{"formula": "gas-phase dissociative electron attachment e⁻ + Sc(NMe2)2(OH) → Sc(NMe2)(OH)⁻ + NMe2", "xc": "CCSD(T)//ωB97X-D3(BJ)", "remark": "not checked against measurements", "thermodynamic energy threshold E_thr at 0 K [eV]": 3.05}
{"formula": "tungsten hemicarbide", "sg": "P-31m, #162", "case": "chlorine trapped by the carbon vacancy, minimum-energy site among the crystallographically distinct C positions", "xc": "r²SCAN", "remark": "not checked against measurements; includes the vacancy's move to another kind of site", "common logarithm of the vacancy content per matrix atom that puts half of the Cl in Cl–vacancy complexes at 100 °C": -14.1, "common logarithm of the vacancy content per matrix atom that puts half of the Cl in Cl–vacancy complexes at 400 °C": -8.2, "common logarithm of the vacancy content per matrix atom that puts half of the Cl in Cl–vacancy complexes at 800 °C": -5.4}
{"formula": "(110) face of Si with one Si–H bond per top-layer atom", "case": "ordered monolayer of the alkene C12H7F17 (Si-H* + R-CH=CH2 → Si-CH2CH2R*, R = 1H,1H,2H,2H-perfluorodecyl), 3.19 molecules/nm², 2 per cell", "xc": "rev-vdW-DF2", "remark": "not checked against measurements", "SAM formation energy per molecule vs the unfunctionalized surface and gas-phase precursor (negative if exothermic) [eV]": -2.06, "SAM formation energy per area vs the unfunctionalized surface and gas-phase precursor (favorable when negative) [eV/nm²]": -6.6}
{"formula": "Ge(111) capped by a monolayer of F, one on each topmost Ge", "case": "etch step Cl2(g) → Cl (on a further Ge) + Cl (on a further Ge), with the surface's Ge-Ge and Ge-Ge parted, and Ge-F formed (the first reaction of Cl2 near the Ge-Ge back bond of (*Ge)GeF3; once the site has reacted with 2 F2), cell area 1.25 nm²", "xc": "HSE06-D3(BJ)//r2SCAN+rVV10", "remark": "not checked against measurements; a ligand bridges two atoms, which the equation doesn't show; an adsorbed atom starts beneath the surface", "ΔE from the separated reactants to the product [eV]": -0.83}
{"formula": "4H-carborundum", "case": "complex of a vacancy on the Si sublattice and vanadium substituting for Si, Si_h–Si_k site pair, M(q = -1) = 2 μ_B, M(q = -2) = 1 μ_B", "xc": "HSE06", "remark": "the spin is unsure", "trap level Et − Ev (2-/-) [eV]": 2.31, "trap depth Ec − Et (2-/-) [eV]": 0.83}
{"formula": "amorphous Ga-Zn oxide (Ga:Zn = 2:1)", "case": "Ga atom (bonded to 4 O; 3.65 Å from the defect) at an O vacancy (charge +2; the missing O was bonded to 2 Ga and 2 Zn; nearest metals Ga at 2.1 Å, Ga at 2.3 Å, Zn at 2.4 Å, Zn at 2.7 Å and Ga at 3.6 Å)", "xc": "HSE06 on r2SCAN geometries", "remark": "such values missed their lab check; a learned potential made the glass", "C_Q(⁷¹Ga) [MHz]": 15.3}
{"formula": "dissociation of adsorbed CH3OH into adsorbed CH2OH and H on F-precovered Ir(211) (12.8 F atoms per nm²)", "case": "A = 1.09 nm²", "xc": "harmonic transition-state theory on optB88-vdW//rev-vdW-DF2", "remark": "the same calculation in rev-vdW-DF2 missed its lab check on clean surfaces' barriers", "log10 of the forward rate constant in s⁻¹ at 200 °C": 5.7, "log10 of the forward rate constant in s⁻¹ at 300 °C": 6.9, "log10 of the forward rate constant in s⁻¹ at 400 °C": 7.7, "log10(k_rev/s⁻¹) at 300 °C, per site at unit coverages": 9.7}
{"formula": "an O vacancy with added 2 F near the interface of amorphous HfO2 on amorphous SiO2", "case": "2.0 Å into the amorphous HfO2 from interface 1", "xc": "HSE06", "remark": "one site in one model; this method missed its lab check", "isotropic O-17 hyperfine coupling constant of the atom with the largest spin density, charge state +1 [MHz]": -84.1}
{"formula": "amorphous InGaZnO4 of low density (5.24 g/cm³)", "case": "Ga atom (bonded to 4 O; 3.33 Å from the defect) at an O vacancy with one H 2.3 Å away (charge +1; as H on metal; the missing O was bonded to 1 In, 1 Ga and 1 Zn; the metals nearest to the vacant site are In at 2.1 Å, Zn at 2.4 Å, Ga at 3.3 Å, In at 3.5 Å and Zn at 3.7 Å)", "xc": "r²SCAN", "remark": "not checked against measurements; a learned potential made the glass; includes a lasting rearrangement of the glass; without the cell's charged background, about 0.2 eV higher per unit of positive charge; with the core hole its sign may differ", "initial-state contribution to the Ga 1s binding energy shift from the average over Ga atoms in the defect-free film [eV]": 0.63, "ΔEB(Ga 1s, initial state) with respect to the same site in the defect-free cell [eV]": 0.34}
{"formula": "amorphous In-Ga-O with In:Ga = 1:2", "case": "O atom (bonded to 3 In and 1 Ga; 3.20 Å from the defect) at interstitial H (charge +1; as a hydroxyl; nearest metals In at 2.5 Å, In at 2.5 Å, In at 2.7 Å, Ga at 2.7 Å and Ga at 2.7 Å)", "xc": "HSE06 on r2SCAN geometries", "remark": "such values missed their lab check; a learned potential made the glass", "¹⁷O quadrupole coupling C_Q (eQV_zz/h) [MHz]": -1.68}
{"formula": "cubic yttrium sesquioxide", "case": "Au substituting for Y (Au_Y), Wyckoff position 24d, coordinated by 6 O at an average distance of 2.28 Å", "xc": "r²SCAN", "Bader charge on Au for defect charge state q = -4 [e]": -0.69}
{"formula": "amorphous In-Zn oxide (In:Zn = 1:2)", "case": "O atom (bonded to 3 Zn; 2.53 Å from the defect) at an O vacancy holding one H (charge -1; as H on metal; the missing O was bonded to 3 Zn; nearest metals Zn at 1.7 Å, Zn at 1.7 Å, Zn at 2.8 Å, Zn at 3.1 Å and In at 3.1 Å)", "xc": "HSE06 on r2SCAN geometries", "remark": "such values missed their lab check; a learned potential made the glass; it may ionize in a larger cell; metals trap two of the electrons, and in HSE06 such forms are almost never as stable as charge +1; includes a lasting rearrangement of the glass", "¹⁷O quadrupole coupling C_Q (eQV_zz/h) [MHz]": 5.47}